{"compound": "hexagonal As1 Au1 O2 Ti4", "space_group": "P-6m2, no. 187", "method": "MACE-MPA-0 (machine-learned potential)", "remark": "doubtful: it relaxed to a cell whose proportions differ from the given one's by over 8%", "lowest zone-center optical phonon frequency (negative if imaginary) [cm⁻¹]": 56.33}
{"compound": "trigonal O3 Ti5 Zr1", "space_group": "P31m, no. 157", "method": "LDA", "E_form [eV per atom]": -2.08}
{"compound": "LiNbRhTl", "space_group": "F-43m", "method": "PBEsol", "mean atomic volume [Å³/atom]": 15.7}
{"compound": "cubic Ti1 W1", "space_group": "Fd-3m, no. 227", "method": "r²SCAN+SOC", "remark": "doubtful", "mean carrier speed at the Fermi energy [10⁵ m/s]": 4.070}